hexagonal YSi2 in P6/mmm, +0.8% [0001] uniaxial strain | PET-MAD-S 1.6 (machine-learned potential) | lowest q = 0 optical phonon frequency ν_opt (minus sign if imaginary): 154.3 1/cm
tetragonal Sr4Sb2O in I4mm | SevenNet-l3i5 (machine-learned potential) | lowest q = 0 optical phonon frequency ν_opt (minus sign if imaginary): 56.91 1/cm
trigonal RbK5P2 in P3m1, biaxial ε∥ = -0.75%, (0001) plane | Hartree-Fock | lowest q = 0 optical phonon frequency ν_opt (minus sign if imaginary): 50.90 1/cm
In4AlN5 in R3m | PET-OMAD-S (machine-learned potential) | lowest q = 0 optical phonon frequency ν_opt (minus sign if imaginary): 52.76 1/cm | directionally averaged lattice thermal conductivity κL at 300 K: 47.78 W/m·K | κL perpendicular to c at 300 K: 54.60 W/m·K | mean κ_lat of the monoisotopic crystal at T = 300 K: 48.10 W/m·K
rock-salt YN in Fm-3m, +1.5% [001] uniaxial strain | PBEsol | lowest q = 0 optical phonon frequency ν_opt (minus sign if imaginary): 109.6 1/cm
tetragonal B5N4Sb in I-4 | GFN1-xTB (tight binding) | lowest q = 0 optical phonon frequency ν_opt (minus sign if imaginary): 287.0 1/cm
rhombohedral Pt2Au3 in R-3m, biaxial ε∥ = +2%, (0001) plane | r²SCAN | lowest q = 0 optical phonon frequency ν_opt (minus sign if imaginary): 35.91 1/cm
BaSrCuO2Se in I4/mmm, +1.5% biaxial strain in the (001) plane | PBEsol | lowest q = 0 optical phonon frequency ν_opt (minus sign if imaginary): 80.10 1/cm
tetragonal TaNb3Se2 in P4mm, biaxial ε∥ = +3%, (001) plane | rVV10 | lowest q = 0 optical phonon frequency ν_opt (minus sign if imaginary): 50.01 1/cm
tetragonal CsLiO in P4/nmm | PBEsol | lowest q = 0 optical phonon frequency ν_opt (minus sign if imaginary): 38.86 1/cm | κL perpendicular to c at 300 K: 5.666 W/m·K | average high-frequency dielectric constant: 4.568 | long-wavelength index of refraction (isotropic average): 2.137
trigonal CaMn2P2 in P-3m1 | PET-OMat-S (machine-learned potential) | lowest q = 0 optical phonon frequency ν_opt (minus sign if imaginary): 153.9 1/cm
LiCdAs in P63mc | PET-MAD-S 1.6 (machine-learned potential) | lowest q = 0 optical phonon frequency ν_opt (minus sign if imaginary): 55.63 1/cm